Computed values

Ta2N (P-31m), -1.2% uniaxial strain along [1-100]
functional: DFT (r2SCAN)
DOS within ~0.2 eV of EF: 0.328 states/eV per atom
energy difference ΔE with respect to the unstrained lattice: 2.136 meV per atom
longitudinal stress in uniaxial tension (+) or compression (−): -4.320 GPa